{"compound": "alpha-cristobalite SiO₂ (101) surface carrying 4.9 × 10¹⁴ single silanols/cm²", "system": "band of the torsion of OH bonded to Si (mixed with the torsion of OH bonded to Ge; one mode per cell) at the reacting site before the step Ge-O-H* + Hf(NMe2)4 → Ge-O-Hf(NMe2)3* + HNMe2 (earlier: GeCl4 binds at O-H and loses Cl as HCl, then H2O replaces the grafted group's Cl with OH, releasing HCl (three times)), 1.6 nm² cell", "method": "r²SCAN+rVV10", "remark": "such values missed their lab check in r2SCAN+rVV10; less sure, as it couples to atoms that were held", "harmonic frequency [cm⁻¹]": 515, "harmonic frequency with H replaced by D [cm⁻¹]": 386}